Simulation summary

* ZnCuLaP2 [P3m1], electrons: HSE06+SOC Seebeck coefficient S at T = 900 K and doping concentration 1e+18 cm⁻³ -73 uV/K, Seebeck coefficient S at T = 900 K and doping concentration 1e+19 cm⁻³ -299 uV/K, Seebeck coefficient S at T = 900 K and doping concentration 1e+20 cm⁻³ -240 uV/K, Seebeck coefficient S at T = 900 K and doping concentration 1e+21 cm⁻³ -100 uV/K
* SrPt(BO3)2 [R-3]: DFT-r2SCAN root-mean-square displacement of oxygen along the c axis at 298 K 0.102 Å, root-mean-square displacement of oxygen perpendicular to the c axis at 298 K 0.079 Å
* CaSrSb [I4/mmm]: DFT-r2SCAN thermal expansion contribution to the band gap temperature coefficient at 300 K 0.13 meV/K, band gap shift due to zero-point lattice expansion 9 meV, thermal expansion contribution to the band gap renormalization at 300 K (including zero-point expansion) 41 meV
* BiNa3O3 [I-43m]: DFT-r2SCAN square root of the per-axis mean-square displacement (MSD) of Na at 298 K 0.111 Å, square root of the per-axis mean-square displacement (MSD) of Bi at 298 K 0.090 Å, square root of the per-axis mean-square displacement (MSD) of O at 298 K 0.108 Å
* o'-P2O5 [Pnma], at 600 K: r2SCAN+rVV10 cutoff frequency for 50% of the phonon heat transport in 100 nm grains 129 cm⁻¹, cutoff frequency for 90% of the phonon heat transport in 100 nm grains 505 cm⁻¹
* CaBiO3 [R3]: DFT-r2SCAN (remark: signs depend on the cell's orientation) ionic contribution to the clamped EO tensor element r33 2.29 pm/V, ionic contribution to the clamped EO tensor element r41 3.34 pm/V, ionic contribution to the clamped EO tensor element r51 -2.01 pm/V, ionic contribution to the clamped EO tensor element r13 -0.79 pm/V, ionic contribution to the clamped EO tensor element r11 0.11 pm/V, ionic contribution to the clamped EO tensor element r22 2.09 pm/V
* FeThAsN [P4/nmm]: DFT-r2SCAN (remark: without LO-TO splitting) highest phonon wavenumber at q = 0 (without LO–TO splitting) 562 cm⁻¹
* MgAg2GeO4 [I-4]: DFT-r2SCAN average phonon frequency of the Ag atoms 69 cm⁻¹, average phonon frequency of the Mg atoms 356 cm⁻¹, average phonon frequency of the Ge atoms 287 cm⁻¹, average phonon frequency of the O atoms 442 cm⁻¹
* SnTiS3 [Pnma]: r2SCAN+rVV10 average phonon frequency of the Ti atoms 186 cm⁻¹, average phonon frequency of the Sn atoms 87 cm⁻¹, average phonon frequency of the S atoms 240 cm⁻¹
* rhombohedral alite (Ca3SiO5): DFT-r2SCAN (remark: has imaginary modes; without LO-TO splitting) highest phonon wavenumber at q = 0 (without LO–TO splitting) 1025 cm⁻¹
* CuGdOSe [P4/nmm]: DFT-r2SCAN mean atomic volume 16.7 Å3/atom
* SbSeI [Pnma], electrons: r2SCAN+SOC Seebeck coefficient S at T = 900 K and doping concentration 1e+18 cm⁻³ -634 uV/K, Seebeck coefficient S at T = 900 K and doping concentration 1e+19 cm⁻³ -437 uV/K, Seebeck coefficient S at T = 900 K and doping concentration 1e+20 cm⁻³ -242 uV/K, Seebeck coefficient S at T = 900 K and doping concentration 1e+21 cm⁻³ -72 uV/K